First-principles data

When N incorporated on the O sublattice complexed with Na incorporated on the Mg sublattice in B1 MgO (-1 charge state, total spin 1/2, approximate point group C_4v) is calculated with DD-PBE0 on HSE06 geometries, the net spin on all the Mg atoms is 0.04 electrons, the net spin on all the N atoms is 0.83 electrons, the net spin on all the Na atoms is 0.04 electrons and the net spin on all the O atoms is 0.09 electrons.